Calculations on SrGe on Si(111) with r²SCAN with HSE06 band edges yield an electron injection barrier of 0.69 eV and a hole injection barrier of 0.43 eV. With r²SCAN with HSE06 band edges, we obtain for a dinickel boride/3C-SiC(100) Schottky contact (remark: this method failed its lab check) an electron injection barrier of 0.73 eV and a hole injection barrier of 1.49 eV.